Computed values

formula  symmetry  theory  total DOS at the Fermi energy calculated with SOC [per eV per atom]
PdTeSe₄  C2/m  r²SCAN+rVV10  0.10